Computed values

RPBE//rev-vdW-DF2 predicts that the reaction CH3CCH2* → CH2CCH2* + H* on Hf/N-terminated HfN(100) has an E<sub>TS</sub> − E<sub>IS</sub>, with the adsorbed reactant as initial state of 1.00 eV.

PBEsol on r²SCAN geometries gives a primary knock-on indium atom in InP (F-43m, No. 216) (PKA bonded to 4 P, 144-atom supercell, T = 0 K, recoil about 3° off [-1-1-1] and 68° from the direction to a bonded neighbor, impact parameter 2.2 Å with the P atom 4.4 Å ahead, single trajectory at a PKA energy of 10.9 eV) (remark: not checked against measurements) a stored energy of the relaxed damage of 4.84 eV.

rev-vdW-DF2 predicts that Re3 on S-deficient monolayer MoS<sub>2</sub> (freestanding, one S vacancy per 16 top S sites) (lowest-energy structure found, unreacted with the surface) (remark: the same calculation in r2SCAN+rVV10 missed its lab check; each separated part has a vacancy of its own; rests on an intact structure that is metastable against reacting with the surface; the flat form isn't level) has an energy gain per atom on clustering of isolated adatoms (positive if clustering is favorable) of 0.33 eV and an energy cost of splitting off one atom as an isolated adatom of 0.55 eV.

ωB97M-V//ωB97X-D3(BJ) predicts that the gas-phase dissociation Ti(NMe2)2(OH)2⁺ → Ti(NMe2)(OH)2 + NMe2⁺ (rearranged) (remark: not checked against measurements) has a dissociation energy at 0 K of 1.65 eV.

TASK predicts that H_i in the interfacial region of Si<sub>2</sub>N<sub>2</sub>O on Si(001) (1.3 Å into Si from interface 2, 2 Si bonds at q = +1, 1 Si bonds at q = -1) (remark: one site in one model; a metastable level in HSE06; the same calculation in HSE06 missed its lab check) has a +1/0 trap level above the silicon valence band edge of 0.72 eV and a 0/-1 trap level above the silicon valence band edge of 0.17 eV.

HISS gives an O vacancy in the interfacial region of orthorhombic HfO<sub>2</sub>(100) on amorphous Al<sub>2</sub>O<sub>3</sub> (o-HfO<sub>2</sub>, d = 4.6 Å from interface 2, 3 Hf neighbours) (remark: one site in one model; the same calculation in HSE06 missed its lab check) a spacing of the (q/q−1) and (q+1/q) charge transition levels, U_eff = ε(q/q−1) − ε(q+1/q), at q = +1 of 0.55 eV, a spacing of the (q/q−1) and (q+1/q) charge transition levels, U_eff = ε(q/q−1) − ε(q+1/q), at q = 0 of 1.49 eV and a spacing of the (q/q−1) and (q+1/q) charge transition levels, U_eff = ε(q/q−1) − ε(q+1/q), at q = -1 of -0.35 eV.

harmonic transition-state theory on rev-vdW-DF2 gives the reaction Al(CH3CH(CH2)CH3)2* + RuF5* → Al(CH3CH(CH2)CH3)2F* + RuF4* on Al/Ru-terminated RuAl(110) (remark: this method missed its lab check on barriers; a lower minimum lies just before the saddle) a log10 of the forward rate constant in s⁻¹ at 200 °C, per site at unit coverages of 10.2, a log10 of the forward rate constant in s⁻¹ at 300 °C, per site at unit coverages of 10.7 and a log10 of the forward rate constant in s⁻¹ at 400 °C, per site at unit coverages of 11.1.

HSE gives an O vacancy with added H near the interface of SiO<sub>2</sub> on Si<sub>0.75</sub>Ge<sub>0.25</sub>(001) strained to Si (d<sub>int</sub> = 5.6 Å (in a-SiO<sub>2</sub>, from interface #1)) (remark: one site in one model; not checked against measurements) an energy change upon passivation, with atoms supplied by or released as H<sub>2</sub> molecules and the Fermi energy at the center of the Si<sub>0.75</sub>Ge<sub>0.25</sub> bandgap (negative when exothermic) of 0.53 eV.

HSE06 on r²SCAN geometries predicts that an O atom (bonded to 2 In and 1 Ga; 3.97 Å from the defect) at an O vacancy (charge 0; the missing O was bonded to 1 In, 1 Ga and 1 Zn; nearest metals In at 1.8 Å, Ga at 2.5 Å, Zn at 2.6 Å, Zn at 2.7 Å and In at 3.3 Å) in amorphous InGaZnO_x (In/Ga/Zn molar ratio 3/2/1) (remark: such values missed their lab check; a learned potential made the glass; it may ionize in a larger cell) has a ¹⁷O quadrupolar coupling constant C_Q of 3.89 MHz.

r²SCAN-D4/SMD//B3LYP-D4 with no outer waters gives the aqueous conversion of [Ni(NH2OH)(OH)(H2O)4]⁺ (octahedral, triplet, ligand bound by 1 amine N, protonated at O on N) to [Ni(NH2OH)(OH)(H2O)4]⁺ (octahedral, triplet, ligand bound by 1 O on N, protonated at amine N) (ligand, in any protonation state: hydroxylamine) (remark: not checked against measurements) a standard Gibbs energy difference (products − reactants) at 25 °C of 20.7 kJ mol⁻¹.

r²SCAN+rVV10 gives acetic acid adsorbed on bare rutile GeO2(110) (molecular adsorbate, areal density 0.93 nm⁻²) (remark: depends on the slab's thickness; at best metastable, as a reacted form is lower in r2SCAN+rVV10) an E<sub>ad</sub> (negative values indicate attraction to the surface) of -1.61 eV.

r²SCAN on HSE06 geometries predicts that the carbon–chlorine complex (C<sub>Si</sub>–Cl<sub>C</sub>) in 4H-SiC (4H polytype, charge +2, spin 1/2, on the hexagonal site of Si and the quasi-cubic site of C, about Cs symmetry, nucleus: Si with 4 C at 1.90 to 1.98 Å, 3.2 Å from the atom with the most spin) has a site spin magnetisation (Voronoi-cell integration) of 0.043 electrons.

harmonic transition-state theory on rev-vdW-DF2 gives the reaction Rh(Me-amd)(CO)2* → Rh(CO)2* + Me-amd* on Rh(111) precovered with 7.6 CO per nm² (1.57 nm² cell, Me-amd: N,N'-dimethylacetamidinate) (remark: this method missed its lab check on clean surfaces' barriers; any barrier to entering the layer is left out; may be too fast, as any rise to the separated fragments isn't counted) a log10 of the reactive sticking probability at 300 °C, assuming no blocking by the layer of 0.0.

DFT-LDA gives a rutile TiO<sub>2</sub> supercell (16 formula units) containing 1 interstitial H plus 1 In substituting for Ti (energetically most favorable arrangement found, stress-free (P1), referred to the ideal rutile cell with a ≤ b) (remark: the same calculation in r2SCAN+rVV10 missed its lab check; the rutile cell can't hold a distortion that may lower it; the cell is polar, so this may be a frozen ferroelectric's response; undoped rutile TiO2 comes out much too soft) a soft phonon frequency for polarization along a of 111 cm^-1, a soft-mode frequency ω<sub>s</sub> in the b direction of 102 cm^-1, a soft-mode wavenumber along c of 76 cm^-1, a relative contribution of the soft mode to the lattice dielectric constant along a of 0.11, a soft-mode fraction of the ionic dielectric constant along b of 0.11 and a fractional soft-mode contribution to ε<sub>ion</sub> along c of 0.20.

harmonic transition-state theory on rev-vdW-DF2 predicts that the reaction NiCl2* → NiCl* + Cl* on Ni/Si-terminated NiSi(111) precovered with 2.6 Si per nm² (1.16 nm² cell) (remark: this method missed its lab check on clean surfaces' barriers) has a log10 of the backward rate constant in site⁻¹ s⁻¹ at 300 °C and unit coverages of 5.4 and a log10 of the reactive uptake coefficient per gas-surface collision at T = 300 °C of 0.0.

DFT-LDA predicts that wurtzite AlN co-doped with Sr (8.33% of cation sites) and Ti (8.33% of cation sites) (cell relaxed to zero stress, single Al<sub>40</sub>Sr<sub>4</sub>Ti<sub>4</sub>N<sub>48</sub> SQS, all units switched together via the layered hexagonal phase) (remark: not checked against measurements) has a ferroelectric switching barrier of 215.1 meV per formula unit, a ΔE between final and initial polarization states, E<sub>final</sub> − E<sub>initial</sub>, with dopants kept on their original sites of 20.2 meV per formula unit and a P<sub>sp</sub> (half the switching charge along c) of 127.6 μC/cm2.

PBEsol on HSE06 geometries predicts that the scandium–copper complex (Sc<sub>Hf</sub>–Cu<sub>i</sub>) in m-HfO<sub>2</sub> (charge +1, spin 1/2, about C1 symmetry, nucleus: Hf with 7 O at 2.05 to 2.22 Å and 1 Cu at 2.59 Å, 2.59 Å from the atom with the most spin) (remark: hardly checked against measurements for such a metal; the isotropic part lacks core polarization) has a Hf-177 isotropic HFCC of -5.18 MHz and a ¹⁷⁷Hf dipolar HFC A<sub>dip</sub> (A∥ = A<sub>iso</sub> + 2A_dip) of -0.23 MHz.

HSE predicts that Hg on Ga's site in wurtzite GaN (P63mc) (charge +1, spin 1, about Cs symmetry, nucleus: Ga with 4 N at 1.93 to 1.96 Å, 3.92 Å from the atom with the most spin, mean of 2 alike) (remark: the isotropic part lacks core polarization) has a principal value of A(⁶⁹Ga) closest to zero of -15.8 MHz, a middle principal value of A(⁶⁹Ga) by magnitude of -18.9 MHz and a largest-magnitude principal value of the ⁶⁹Ga hyperfine tensor of -19.4 MHz.

B3LYP-D4/C-PCM predicts that the cleavage of the Si–Si bond in the Si cluster model SiH(SiH<sub>3</sub>)<sub>2</sub>-SiH<sub>3</sub> by HF in water (reactants plus 2 explicit H2O, etchant conc. 1 M, direct non-adduct route) (remark: this method missed its lab check) has a Gibbs free energy rise ΔG (25 °C, between the two barrier-defining points of ωB97M-V) of 158.0 kJ mol⁻¹.

RPBE on r²SCAN geometries predicts that Pt migration by the interstitial mechanism in MoP (P-6m2) (remark: not checked against measurements) has a migration energy in the (001) plane of 1.81 eV, an activation energy for migration in three dimensions of 1.85 eV and a solution energy at the highest saddle point, relative to bulk Pt of 7.10 eV.

HSE06 + one-dimensional multiphonon theory predicts that the gallium–vacancy complex (Ga<sub>Hf</sub>–V<sub>O</sub>) in ordered Hf<sub>0.5</sub>Zr<sub>0.5</sub>O<sub>2</sub> (Pc, No. 7) (O site, CN = 2 Hf + 1 Zr, ⟨d⟩ = 2.11 Å, M = 0 μB (q = +1) and 1 μB (q = 0), metastable geometry for q = +1) (remark: one charge is never the lowest (negative U); from an extrapolated curve; near or past the s-wave limit, so it only shows fast capture; such values missed their lab check badly, and real capture can be far faster) has an electron capture cross section by direct multiphonon emission at 300 K for the defect in charge state +1 of 1.7e-14 cm², an electron capture cross section by direct multiphonon emission at 150 K for the defect in charge state +1 of 2.8e-14 cm², an electron capture cross section by direct multiphonon emission at 450 K for the defect in charge state +1 of 1.4e-14 cm², a direct multiphonon electron capture coefficient at 300 K for the defect in charge state +1 of 1.5e-07 cm³/s and a thermal activation energy of σ<sub>n</sub> near 300 K, electron capture at q = +1 of -0.02 eV.

HISS gives an O vacancy with added F near the interface of SiO2 on the polar faces of 4H-SiC (model 3) (0.8 Å into the amorphous SiO<sub>2</sub> from interface 1, the Si face (0001) of 4H-SiC against SiO<sub>2</sub>) (remark: one site in one model; shallow levels aren't counted; the passivant doesn't stay bonded at the defect; its depth differs with its charge) a favoured charge state with the Fermi energy at the 4H-SiC VBM of 1 e and a most stable charge state when E<sub>F</sub> lies at the CBM of 4H-SiC of -1 e.

transition-state theory with Eckart tunneling on PW6B95-D3(BJ)//ωB97X-D3(BJ) predicts that the gas-phase protolysis VOCl3 + (CH3)2NNH2 → VO(CH3N(CH3)NH)Cl2 + HCl (remark: the same calculation in ωB97M-V missed its lab check on rates; overstated, as the saddle lies below the reactants) has a common logarithm of the high-pressure limiting rate coefficient in cm³ molecule⁻¹ s⁻¹ at 100 °C of -14.9, a common logarithm of the high-pressure limiting rate coefficient in cm³ molecule⁻¹ s⁻¹ at 200 °C of -15.1, a common logarithm of the high-pressure limiting rate coefficient in cm³ molecule⁻¹ s⁻¹ at 300 °C of -15.2 and a common logarithm of the high-pressure limiting rate coefficient in cm³ molecule⁻¹ s⁻¹ at 400 °C of -15.2.

r²SCAN on HSE06 geometries predicts that the carbon–fluorine complex (C<sub>O</sub>–F<sub>O</sub>) in monoclinic ZrO<sub>2</sub> (P2<sub>1</sub>/c, No. 14) (charge 0, spin 1/2, on the O site with 4 Zr at a mean 2.21 Å and the O site with 3 Zr at a mean 2.09 Å, about C1 symmetry, nucleus: O with 4 Zr at 2.14 to 2.30 Å, 2.75 Å from the atom with the most spin) (remark: this charge is never the stable one; in a test radical the isotropic part was over 25% off the all-electron value) has a ¹⁷O hyperfine coupling (A<sub>xx</sub> + A<sub>yy</sub> + A<sub>zz</sub>)/3 of -15.1 MHz and an anisotropic ¹⁷O hyperfine coupling constant b (A∥ = a + 2b) of -6.38 MHz.